First-principles data

Compound  Space group  Case  Functional  Tilt of the defect Si atom's oscillation direction away from the c-axis [°]
wurtzite gallium(III) nitride  -  Ga-site Sc neighboring Ga-site Si, charge +1, C1 symmetry, local vibrational mode: the 5th highest of 7, in a phonon gap  r2SCAN  89
hexagonal La2O3  P-3m1  Si on La's site next to interstitial H, charge 0, Cs symmetry, local vibrational mode: the 7th highest of 7, shared by the defect's H and Si  r2SCAN  12